First-principles data

formula  functional  ρλ along the c-axis [10⁻¹⁶ Ω m²]
δ-tungsten carbide  DFT (PBE)  29.90
hexagonal close-packed zinc  WC  6.847